Simulation summary

GGA-PBEsol gives the (101) surface of RuCuAl4 (P4/mmm) (13.4 Å film) a WF of 4.33 eV. GGA-PBEsol predicts that orthorhombic In2AlAs2Sb(010) surface (Imm2, no. 44) (6.5-Å-thick slab) (remark: doubtful) has a WF of 4.68 eV. GGA-PBE predicts that orthorhombic ordered PdGe0.5Si0.5(100) surface (Pmn2_1, no. 31) (5.2-Å-thick slab) has a WF of 4.52 eV. GGA-PBE gives hexagonal CaEu(11-20) surface (P-6m2, no. 187) (7.8-Å-thick slab) a WF of 2.63 eV. GGA-PBEsol gives the (100) surface of WMo (Cmmm) (11.1 Å film) a WF of 4.12 eV. MS2 predicts that the (10-10) surface of hcp Al (P63/mmc) (4.9 Å film) has a WF of 3.97 eV. When Al (Fm-3m) is measured, the work function is 4.28 eV (clean metal electrode). GGA-PBE gives rhombohedral AgSnTeSe(11-20) surface (R3m, no. 160) (6.3-Å-thick slab) a WF of 4.62 eV. DFT-LDA gives C54-TiSi2(100) surface (4.8-Å-thick slab) a WF of 4.08 eV. As measured, TiSi2 (Fddd) has a work function of 4.1 eV. DFT-LDA predicts that orthorhombic TiNiGe(010) surface (Pnma, no. 62) (5.6-Å-thick slab) has a WF of 4.80 eV. rev-vdW-DF2 predicts that MnP-type PdSn(100) surface (12.2-Å-thick slab) has a WF of 4.49 eV. GGA-PBE gives orthorhombic ordered W0.5Mo0.5N(100) surface (Imm2, no. 44) (7.1-Å-thick slab) a WF of 4.50 eV. GGA-PBEsol predicts that rock-salt ScSb(001) surface (Fm-3m, no. 225) (8.8-Å-thick slab) has a WF of 4.23 eV.